Simulation summary

We ran optB88-vdW//rev-vdW-DF2 on the reaction Pt(CH3)2(cod)(g) + 25/4 O2(g) → Pt(s) + 10 CO(g) + 13/2 H2(g) + 5/2 H2O(g) (cod: 1,5-cyclooctadiene) (remark: this method missed its lab check, putting depositions too far uphill) and found that its electronic energy change of the reaction, ΔE is -13.36 eV, its reaction free energy ΔG(T = 200 °C, p$_{i}$ = 1 bar for each gas) is -23.24 eV, its reaction free energy ΔG(T = 300 °C, p$_{i}$ = 1 bar for each gas) is -24.95 eV and its reaction free energy ΔG(T = 400 °C, p$_{i}$ = 1 bar for each gas) is -26.67 eV.

When the reaction RuO4(g) + 4/3 SiH4(g) → Ru(s) + 4/3 SiO(g) + 8/3 H2O(g) is calculated with rev-vdW-DF2 (remark: this method missed its lab check, putting depositions too far uphill), the electronic energy change of the reaction, ΔE is -4.66 eV, the reaction free energy ΔG(T = 200 °C, p$_{i}$ = 1 bar for each gas) is -5.57 eV, the reaction free energy ΔG(T = 300 °C, p$_{i}$ = 1 bar for each gas) is -5.84 eV and the reaction free energy ΔG(T = 400 °C, p$_{i}$ = 1 bar for each gas) is -6.10 eV.

When the reaction Cu(hfac)2(g) + 3 (CH3)3CNH2(g) → Cu(s) + Hhfac(g) + 3 CH3C(CH2)CH3(g) + 3 HCN(g) + 2 CO(g) + 6 HF(g) (Hhfac: hexafluoroacetylacetone (enol), hfac: hexafluoroacetylacetonate) is calculated with r2SCAN+rVV10//rev-vdW-DF2 (remark: this method missed its lab check, putting depositions too far uphill), the electronic energy change of the reaction, ΔE is 7.86 eV, the reaction free energy ΔG(T = 200 °C, p$_{i}$ = 1 bar for each gas) is -1.52 eV, the reaction free energy ΔG(T = 300 °C, p$_{i}$ = 1 bar for each gas) is -3.27 eV and the reaction free energy ΔG(T = 400 °C, p$_{i}$ = 1 bar for each gas) is -5.02 eV.

We ran rev-vdW-DF2 on the reaction of WCl$_{6}$ gas with 3 HCHO gas to form solid tungsten, 3 CO(g) and 6 HCl(g) (remark: this method missed its lab check, putting depositions too far uphill) and found that its electronic energy change of the reaction, ΔE is 2.52 eV, its reaction free energy ΔG(T = 200 °C, p$_{i}$ = 1 bar for each gas) is -1.36 eV, its reaction free energy ΔG(T = 300 °C, p$_{i}$ = 1 bar for each gas) is -2.06 eV and its reaction free energy ΔG(T = 400 °C, p$_{i}$ = 1 bar for each gas) is -2.75 eV.